formula	system	functional	remark	C_Q (e²qQ/h) of ¹⁷O [MHz]
amorphous InGaZnO4 generated with a cooling rate of 270 K/ps	O atom (bonded to 2 In and 1 Ga; 1.81 Å from the defect) at an O vacancy (charge +2; the missing O was bonded to 1 In, 1 Ga and 1 Zn; nearest metals In at 1.9 Å, Zn at 2.0 Å, Ga at 2.5 Å, Ga at 3.1 Å and Ga at 3.3 Å)	HSE06 on r2SCAN geometries	such values missed their lab check; a learned potential made the glass	6.07